DFT results

| Compound | Symmetry | Functional | Formation energy [eV per atom] |
|---|---|---|---|
| rhombohedral LiPtF6 | R-3 | DFT-r2SCAN | -1.74 |